At the HSE06 hybrid DFT level, Ti3HfCN3 in Amm2 shows an electronic DOS in a window of about ±0.4 eV centered on the Fermi energy of 0.281 states/eV per atom.
According to PBEsol+SOC, GaFeN2 in P-4m2 has an electronic DOS in a window of about ±0.4 eV centered on the Fermi energy of 0.662 states/eV per atom.
At the r2SCAN meta-GGA level, HfPdIn2 in P4/mmm shows an electronic DOS in a window of about ±0.4 eV centered on the Fermi energy of 0.386 states/eV per atom.
According to TM, YNi3AlTl in Imma has an electronic DOS in a window of about ±0.4 eV centered on the Fermi energy of 0.820 states/eV per atom.